DFT results

AgIrTe4 (P21/c, no. 14), (010) surface plane, 9.9 Å thick
functional: PBEsol
surface energy: 0.5 J/m²

AgBiOTe (P4/nmm, no. 129), (100) surface plane, 6.1 Å thick
functional: PBEsol
surface energy: 0.6 J/m²

RhRu (R-3m, no. 166), (11-20) surface plane, 5.3 Å thick
functional: PBE
surface energy: 2.8 J/m²

Co4HfZrSi4 (C2/m), (010) surface, 5.5 Å film
functional: r2SCAN+rVV10
remark: doubtful: it includes the strain energy of another functional's geometry
surface energy: 3.1 J/m²